Compound & Symmetry & Case & Theory & Energy of a vacancy of O in a face [eV] \\
\hline
K2PbZnO4 & Pc & element: O & r²SCAN & 0.85 \\
MoSb2O8 & P21 & element: O & r²SCAN & 1.16 \\
Pb2HfO6 & Pbcn & element: O & r²SCAN & -0.30 \\
monoclinic CuAu2V3O12 & C2/c & element: O & r2SCAN+U & 0.51 \\
orthorhombic Ag2UW2O10 & Pnma & - & r²SCAN & 3.33 \\
triclinic FeVO4 (ferric vanadate) & P-1 & element: O & r2SCAN+U & 3.92 \\
orthorhombic CuVO4 & Imma & - & r2SCAN+U & 0.29 \\
monoclinic Ti23RuO48 & Cm & element: O & r2SCAN+U & 4.36 \\